DFT results

ScTe (scandium monotelluride) (P6_3/mmc), N_Te (site 2 of 2), 1 out of 16; DFT-r2SCAN; unit cell dimension a 4.076 Å; c-axis length 13.71 Å; average distance from the dopant site to its 6 nearest neighbors 2.392 Å; change in cell volume per atom -2.910 %
NaCd4As3 (R-3m), Bi substituting for Cd (4-fold site), 1 in 16; DFT-r2SCAN; unit cell dimension a 4.518 Å; c-axis length 34.15 Å; average distance from the dopant site to its 4 nearest neighbors 2.926 Å; change in cell volume per atom 2.404 %
K3Na3Bi2 (P3m1); DFT-HSE06; unit cell dimension a 5.663 Å; c-axis length 10.85 Å
SnSb11 (P3m1); DFT-r2SCAN; unit cell dimension a 4.311 Å; c-axis length 23.35 Å
Ti4MoC5 (R-3m), B_C (site 1 of 3), 1 out of 20; DFT-r2SCAN; unit cell dimension a 3.061 Å; c-axis length 37.74 Å; average distance from the dopant site to its 6 nearest neighbors 2.197 Å; change in cell volume per atom 0.579 %
chalcopyrite zinc germanium arsenide (I-42d), Te_Zn, 1 out of 8; DFT-r2SCAN; unit cell dimension a 5.714 Å; c-axis length 11.31 Å; change in cell volume per atom 2.367 %
SrCa2Te3 (P-3m1), Sb_Te (next to 3 Ca and 3 Sr), 1 out of 12; DFT-r2SCAN; unit cell dimension a 4.572 Å; c-axis length 11.34 Å; average distance from the dopant site to its 6 nearest neighbors 3.275 Å; change in cell volume per atom 0.175 %
Ca2Nb2O7 (calcium pyroniobate) (C2/m), In_Ca, 1 out of 6; DFT-r2SCAN; unit cell dimension a 6.758 Å; unit cell dimension b 9.586 Å; c-axis length 5.471 Å; average distance from the dopant site to its 6 nearest neighbors 2.247 Å; change in cell volume per atom -1.035 %
RhCoP (P4/nmm); DFT-r2SCAN; unit cell dimension a 3.514 Å; c-axis length 5.709 Å; density 9.083 g/cm^3; mean distance to the closest neighbouring atom 2.221 Å; shortest interatomic distance 2.213 Å
bcc chromium, Co_Cr, Co doping level: 12.5%; DFT-PBEsol (remark: doubtful); unit cell dimension a 2.816 Å; average distance from the dopant site to its 8 nearest neighbors 2.439 Å; change in cell volume per atom 0.164 %
WMo2Ru5 (Fmm2); DFT-r2SCAN; unit cell dimension a 5.521 Å; unit cell dimension b 8.812 Å; c-axis length 9.419 Å
Zn2TiO4 (zinc orthotitanate) (P4_322), S_O (next to 1 Ti and 3 Zn), 1 out of 16; DFT-HSE06; unit cell dimension a 6.120 Å; c-axis length 8.433 Å; average distance from the dopant site to its 4 nearest neighbors 2.296 Å; change in cell volume per atom 4.268 %